ZnCd5Te6 (P31m) was studied in AM05, where its energy relative to the composition-weighted average of ZnTe and CdTe in their P63mc forms equals 2.057 meV atom⁻¹.